Simulation summary

- trigonal molybdenum monophosphide (P3m1, no. 156), Cu_Mo, 1/18 substitution: PET-MAD-S 1.6 (machine-learned potential) substitution energy 2.12 eV
- Fe4CoGa (P4/mmm), Sn substituting for Ga, 1 in 4: r2SCAN meta-GGA substitution energy 1.28 eV
- tetragonal HgInCl (I4/mmm, no. 139), Cd_In, 1/10 substitution: DFT-LDA (remark: doubtful: it includes the strain energy of another functional's geometry) substitution energy 0.32 eV
- triclinic La₅B₂N₄O₂ (P-1, no. 2), Cl_O, 1/4 substitution: HSE06 hybrid DFT substitution energy 3.03 eV